Computed values

Ni$_{3}$CuBi$_{2}$ (P$\bar{6}$m2); AM05; D(E) averaged from about 0.2 eV below to about 0.2 eV above E$_{F}$: 0.622 states/eV per atom
Ir$_{2}$PtNiGe$_{4}$ (Pm); optB88-vdW; D(E) averaged from about 0.2 eV below to about 0.2 eV above E$_{F}$: 0.225 states/eV per atom
K$_{2}$PbZnAs$_{2}$ (P$\bar{6}$m2); DFT (LDA) (remark: doubtful); D(E) averaged from about 0.2 eV below to about 0.2 eV above E$_{F}$: 0.364 states/eV per atom
MoVS4 (P-6m2), at 2 GPa; DFT-r2SCAN; D(E) averaged from about 0.2 eV below to about 0.2 eV above E$_{F}$: 0.133 states/eV per atom; degree of spin polarisation around E$_{F}$: -66.36 %; maximum atom-resolved spin moment: 0.963 μB
Hf$_{2}$CN (P4/mmm); DFT-r2SCAN; D(E) averaged from about 0.2 eV below to about 0.2 eV above E$_{F}$: 0.207 states/eV per atom; mean Fermi velocity ⟨v$_{F}$⟩: 9.527 10⁵ m/s
B2 TiRu (Pm$\bar{3}$m), uniaxial strain ∥ [110]: -2.4%; PW91; D(E) averaged from about 0.2 eV below to about 0.2 eV above E$_{F}$: 0.264 states/eV per atom; mean Fermi velocity ⟨v$_{F}$⟩: 7.003 10⁵ m/s; strain energy E$_{s}$: 7.063 meV/atom; uniaxial normal stress (compression negative): -6.047 GPa
B$_{4}$NPSb$_{2}$ (R3m), under 1 GPa pressure; optB88-vdW; D(E) averaged from about 0.2 eV below to about 0.2 eV above E$_{F}$: 0.067 states/eV per atom
AuLiGa (F-43m); LDA (VWN); D(E) averaged from about 0.2 eV below to about 0.2 eV above E$_{F}$: 0.431 states/eV per atom; mean Fermi velocity ⟨v$_{F}$⟩: 8.671 10⁵ m/s
WRuSi4 (C2/m); BLYP; D(E) averaged from about 0.2 eV below to about 0.2 eV above E$_{F}$: 0.380 states/eV per atom
MgPd (Pm$\bar{3}$m), same cell size and shape as MgAg; DFT-PBE; D(E) averaged from about 0.2 eV below to about 0.2 eV above E$_{F}$: 0.430 states/eV per atom
Ga$_{2}$PSb (P3m1); DFT-PBEsol; D(E) averaged from about 0.2 eV below to about 0.2 eV above E$_{F}$: 0.051 states/eV per atom; arithmetic mean of the Voigt and Reuss shear moduli: 35.73 GPa; VRH-averaged elastic modulus E: 89.83 GPa; C11: 111.5 GPa; C12: 41.12 GPa; C13: 27.46 GPa
La$_{2}$VMoN$_{4}$ (P$\bar{6}$m2); DFT-PBEsol; D(E) averaged from about 0.2 eV below to about 0.2 eV above E$_{F}$: 0.365 states/eV per atom
LaHg$_{5}$ (P6/mmm); DFT-r2SCAN; D(E) averaged from about 0.2 eV below to about 0.2 eV above E$_{F}$: 0.418 states/eV per atom
Ag$_{2}$Cd (I4/mmm), -1.5% isotropic strain within the (001) plane; DFT-PBEsol; D(E) averaged from about 0.2 eV below to about 0.2 eV above E$_{F}$: 0.289 states/eV per atom; direction-averaged in-plane stress σ$_{ip}$ (positive for tension): -1.345 GPa
NiSi2 (Fm-3m); DFT (LDA); D(E) averaged from about 0.2 eV below to about 0.2 eV above E$_{F}$: 0.283 states/eV per atom; mean Fermi velocity ⟨v$_{F}$⟩: 6.786 10⁵ m/s; arithmetic mean of the Voigt and Reuss shear moduli: 56.37 GPa; VRH-averaged elastic modulus E: 151.4 GPa; C11: 206.5 GPa; C12: 138.1 GPa
WN (P6$_{3}$mc), -2.4% isotropic strain within the (0001) plane; DFT (LDA); D(E) averaged from about 0.2 eV below to about 0.2 eV above E$_{F}$: 0.619 states/eV per atom; mean Fermi velocity ⟨v$_{F}$⟩: 4.282 10⁵ m/s
CaS$_{3}$ (Pmm2); DFT (LDA) (remark: doubtful); D(E) averaged from about 0.2 eV below to about 0.2 eV above E$_{F}$: 0.160 states/eV per atom
IrPt2Te6 (C2/m); DFT-PBE; D(E) averaged from about 0.2 eV below to about 0.2 eV above E$_{F}$: 0.232 states/eV per atom
AlRhCo$_{2}$ (R$\bar{3}$m); DFT-PBEsol; D(E) averaged from about 0.2 eV below to about 0.2 eV above E$_{F}$: 1.307 states/eV per atom; mean Fermi velocity ⟨v$_{F}$⟩: 2.266 10⁵ m/s; maximum atom-resolved spin moment: 1.023 μB
Li$_{2}$InSb (P4/mmm), +0.8% isotropic strain within the (001) plane; DFT (LDA); D(E) averaged from about 0.2 eV below to about 0.2 eV above E$_{F}$: 0.294 states/eV per atom; mean Fermi velocity ⟨v$_{F}$⟩: 9.887 10⁵ m/s
rocksalt EuO, uniaxial strain ∥ [111]: -1%; DFT-PBE (remark: doubtful); D(E) averaged from about 0.2 eV below to about 0.2 eV above E$_{F}$: 0.723 states/eV per atom; degree of spin polarisation around E$_{F}$: 83.53 %
IrPd$_{2}$NiGe$_{2}$ (P$\bar{4}$m2), uniaxial strain ∥ [001]: +0.8%; DFT (LDA); D(E) averaged from about 0.2 eV below to about 0.2 eV above E$_{F}$: 0.391 states/eV per atom
YNiAl (P$\bar{6}$2m); WC; D(E) averaged from about 0.2 eV below to about 0.2 eV above E$_{F}$: 0.755 states/eV per atom
SrFeNO2 (P4/mmm), +2% biaxial strain in the (001) plane, other dimensions held; DFT-PBE; D(E) averaged from about 0.2 eV below to about 0.2 eV above E$_{F}$: 0.472 states/eV per atom; degree of spin polarisation around E$_{F}$: -12.09 %; maximum atom-resolved spin moment: 2.104 μB; strain energy E$_{s}$: 8.273 meV/atom; direction-averaged in-plane stress σ$_{ip}$ (positive for tension): 5.638 GPa
SrPtAs (P6$_{3}$/mmc), -3.6% uniaxial deformation along [1$\bar{1}$00], cell otherwise fixed; DFT-r2SCAN; D(E) averaged from about 0.2 eV below to about 0.2 eV above E$_{F}$: 0.515 states/eV per atom; strain energy E$_{s}$: 16.77 meV/atom; uniaxial normal stress (compression negative): -6.608 GPa
RhCuAl$_{2}$ (P2/m), same cell size and shape as NiCuAl$_{2}$; DFT-r2SCAN; D(E) averaged from about 0.2 eV below to about 0.2 eV above E$_{F}$: 0.308 states/eV per atom; mean Fermi velocity ⟨v$_{F}$⟩: 7.547 10⁵ m/s
Sn$_{2}$GeSi (Cm); DFT-PBE; D(E) averaged from about 0.2 eV below to about 0.2 eV above E$_{F}$: 0.370 states/eV per atom; mean Fermi velocity ⟨v$_{F}$⟩: 9.315 10⁵ m/s
Mn$_{3}$Ni$_{3}$Ge$_{2}$ (Amm2); DFT-PBE; D(E) averaged from about 0.2 eV below to about 0.2 eV above E$_{F}$: 0.928 states/eV per atom; degree of spin polarisation around E$_{F}$: -10.27 %; maximum atom-resolved spin moment: 2.241 μB
TaNb$_{3}$Se$_{6}$ (Pm), +2% isotropic strain within the (001) plane; DFT-PBE; D(E) averaged from about 0.2 eV below to about 0.2 eV above E$_{F}$: 0.506 states/eV per atom; strain energy E$_{s}$: 5.987 meV/atom; direction-averaged in-plane stress σ$_{ip}$ (positive for tension): 2.107 GPa
α-Sn (Fd$\bar{3}$m), under 2 GPa pressure; DFT-PBE; D(E) averaged from about 0.2 eV below to about 0.2 eV above E$_{F}$: 0.058 states/eV per atom
RuNi (P4/mmm); DFT-PBE; D(E) averaged from about 0.2 eV below to about 0.2 eV above E$_{F}$: 1.395 states/eV per atom; mean Fermi velocity ⟨v$_{F}$⟩: 3.719 10⁵ m/s
HfZrN2 (P-6m2); r2SCAN+rVV10; D(E) averaged from about 0.2 eV below to about 0.2 eV above E$_{F}$: 0.254 states/eV per atom; mean Fermi velocity ⟨v$_{F}$⟩: 6.085 10⁵ m/s